Simulation summary

Formula & Space group & Case & Functional & Remark & Result \\
\hline
gas-phase reaction Si(OEt)4 → Si(OH)(OEt)3 + C2H4 & - & - & CCSD(T)//PBE0-D3(BJ) & not checked against measurements & ΔH_298K for the reaction 52.7 kJ/mol \\
scandium monosilicide & Cmcm, #63 & C_{Si} center & RPBE & not checked against measurements & ΔEf relative to the most stable C site (Sc-rich limit set by E_f = 0 for a native defect) 0.00 eV; ΔEf relative to the most stable C site (Si-rich limit set by E_f = 0 for a native defect) 2.01 eV; ΔEf relative to the most stable C site (midpoint chemical potentials) 0.39 eV \\
wet-etch step in which aqueous F⁻ breaks the Si-O bond of the SiO₂ cluster model SiF₃-OSi(OSiH₃)₃ & - & plus 3 explicit H2O, etchant conc. 1 M, proceeding associatively & ωB97M-V/SMD//B3LYP-D4 & this method missed its lab check & Δ‡G at 25 °C (greatest increase from the reactants or any preceding local minimum) 40.1 kJ/mol; decadic logarithm of the Eyring–Polanyi rate per bond in s⁻¹ at 25 °C with etchant at 1 mol dm⁻³ 5.8 \\
magnesium oxide & - & B_{Mg} center, defect charge -1, B in a relaxed off-site position, scattering by free carriers excluded, 1e20 defects per cm³ & HSE06 (partly with r2SCAN force constants) + T-matrix and Boltzmann transport & the same calculation in r2SCAN missed its lab check on dopants that give free carriers; the defect's scattering is probably a little low & κL (300 K, defect IFC perturbation only) 36.5 W m⁻¹ K⁻¹ \\
gas-phase reaction SiMe3Cl + HF → SiMe2FCl + CH4 & - & - & transition-state theory on CCSD(T)//PBE0-D3(BJ) & not checked against measurements; the barrier from the reactants' complex may be much higher & log10(k_obs/s⁻¹) under pseudo-first-order conditions, 100 Pa co-reactant, 200 °C -13.7; log10(k_obs/s⁻¹) under pseudo-first-order conditions, 100 Pa co-reactant, 300 °C -10.8; log10(k_obs/s⁻¹) under pseudo-first-order conditions, 100 Pa co-reactant, 400 °C -8.8 \\
a-Al₂O₃ with 7.2 F/nm² & - & reaction F* + SiMe3(NMe2) → NMe2* + SiMe3F (SiMe3(NMe2) = (dimethylamino)trimethylsilane), 1.11 nm² periodic slab model & r2SCAN+rVV10 & one patch of a glass that a learned potential made; other bonds change too; the slab has a lower form & product-state length of the newly formed N–Al bond 1.77 angstrom \\
the reaction AlH2(Me-amd)* → AlH(Me-amd)* + H* on Ru(0001) & - & Me-amd: N,N'-dimethylacetamidinate & r2SCAN+rVV10//rev-vdW-DF2 & this method puts whole depositions too far uphill & reaction energy at infinite separation of the adsorbed species -0.10 eV \\
indium gallium zinc oxide & R3m, #160 & N_{O} center, site 3a, first coordination shell 3 × Ga, average site–Ga distance 1.91 Å & DD-RSH-CAM & the host's gap may be too wide; this method missed its lab check & (1-/0) level relative to the valence band maximum 3.58 eV; (1-/0) level's depth below the conduction band minimum 0.88 eV \\
the gas-phase reaction Ru(dmbd)(CO)2 + SiH3NHSiH3 → RuH(N(SiH3)2)(dmbd)(CO)2 & - & second reactant: a molecular model of an imide bridge; surface modeled: silicon nitride; dmbd: 2,3-dimethylbutadiene & PBE0-D3(BJ)//ωB97X-D3(BJ) & not checked against measurements & activation enthalpy at 298 K relative to the separated reactants on the singlet surface 54.8 kJ/mol \\
pseudomorphic Nb/W(110) & - & - & rev-vdW-DF2 & the same calculation in r2SCAN+rVV10 missed its lab check on wetting; the program warned about an electronic state & binding energy per atom of the first monolayer relative to free atoms (positive = bound) 7.89 eV \\
amorphous Ga-Zn-O with Ga:Zn = 1:1 & - & Zn atom (neighbours O at 1.92, 1.94, 2.08 and 2.30 Å; nearest metal Ga at 2.79 Å; 5.45 Å from the defect) at an O vacancy holding one H (charge 0; as H on metal; the missing O was bonded to 2 Ga and 1 Zn; nearest metals Zn at 1.8 Å, Ga at 1.9 Å, Zn at 2.5 Å, Ga at 2.8 Å and Ga at 3.3 Å) & HSE06 on r2SCAN geometries & a learned potential made the glass; this form is never the stable one in HSE06 & site-projected s spin magnetisation (PAW sphere) 0.005 electrons; np↑ − np↓ within the atomic PAW sphere 0.014 electrons; local d spin magnetization in the PAW sphere 0.026 electrons \\
single Ag adatom on the bare Ti termination of TiN(111) & - & - & RPBE & the same calculation in r2SCAN+rVV10 missed its lab check on barriers; the program warned about an electronic state; the slab's magnetism may be an artefact & activation energy for adatom hopping along the easiest direction 0.064 eV \\